## amorphous Ge34Se66
r²SCAN with HSE06's shift results
remark: a learned potential made the glass; this method failed a lab check: Tauc gap, between like materials
calculated band gap energy by the Tauc method: 1.41 eV

## amorphous Si₀.₇₇Al₀.₁₈Y₀.₀₅O₀.₈₂₈N₀.₇₀₅
r²SCAN with HSE06's shift results
remark: a learned potential made the glass
calculated band gap energy by the Tauc method: 5.21 eV
n(633 nm): 1.788

## amorphous Ge20Si14Se42Te24
r²SCAN with HSE06's shift results
remark: a learned potential made the glass; this method failed a lab check: Tauc gap, between like materials
calculated band gap energy by the Tauc method: 1.04 eV

## amorphous 42.9Bi₂O₃–57.1WO₃ (mol%)
r²SCAN with HSE06's shift results
remark: a learned potential made the glass
calculated band gap energy by the Tauc method: 3.62 eV
n(633 nm): 2.232

## amorphous 56.8ZrO₂–18.3Al₂O₃–24.9HfO₂ (mol%)
r²SCAN with HSE06's shift results
remark: a learned potential made the glass
calculated band gap energy by the Tauc method: 5.37 eV
n(633 nm): 2.027

## amorphous La₀.₅₁Al₀.₄₉O₀.₆₄₄N₀.₅₇₁
r²SCAN with HSE06's shift results
remark: a learned potential made the glass
calculated band gap energy by the Tauc method: 3.48 eV
n(633 nm): 2.201

## amorphous Zr₀.₅₄Hf₀.₃₈Ba₀.₀₈O₁.₂₈N₀.₄₂₇
r²SCAN with HSE06's shift results
remark: a learned potential made the glass
calculated band gap energy by the Tauc method: 3.51 eV
n(633 nm): 2.321

## amorphous Si₀.₇₅Mg₀.₂₅O₀.₇₆₈N₀.₆₅₄
r²SCAN with HSE06's shift results
remark: a learned potential made the glass
calculated band gap energy by the Tauc method: 5.10 eV
n(633 nm): 1.781